Computed values

crystal & symmetry & case & functional & remark & mean outward shift of the defect site's first shell of neighbours [Å] & largest shift of a host atom [Å] \\
\hline
tetragonal intermetallic SrZn$_{2}$Al$_{6}$ & P4/mmm & neutral Sr on the Al site (site 1 of 3), 36-atom simulation cell & DFT (r2SCAN) & - & 0.170 & 0.201 \\
hexagonal intermetallic V$_{3}$Pd$_{4}$ & P6/mmm & neutral Pd on the vanadium site, 28-atom simulation cell & DFT (r2SCAN) & - & 0.059 & 0.071 \\
CaSnN2 & R-3m & neutral Ca-on-Sn antisite, 28-atom cell & DFT (r2SCAN) & - & 0.137 & 0.138 \\
Y3Pd3Ag2 & P63/mcm & neutral Y-on-Pd antisite, 32-atom cell & DFT (r2SCAN) & - & 0.300 & 1.952 \\
elpasolite Rb$_{2}$KNiF$_{6}$ & - & neutral missing K atom, 40-atom simulation cell & DFT (r2SCAN) & - & 0.084 & 0.385 \\
trigonal chromium niobium molybdenum nitride (Cr$_{2}$NbMoN$_{4}$) & P3m1 & neutral missing Cr atom (site 2 of 2), 32-atom simulation cell & DFT (r2SCAN) & doubtful & 0.070 & 0.131 \\
tetragonal intermetallic Ta$_{3}$Sn & P4/mmm & neutral Ta on the Sn site, 32-atom simulation cell & DFT (r2SCAN) & - & -0.006 & 0.079 \\
NiBiSe & P213 & neutral Se-on-Bi antisite, 24-atom cell & DFT (r2SCAN) & - & -0.166 & 0.194 \\